Computed values

According to HSE06@PBE, cristobalite-type BAsO4 in I-4, no. 82 ((110) in-plane biaxial strain of -1.5%) has a calculated band gap E_g of 6.51 eV.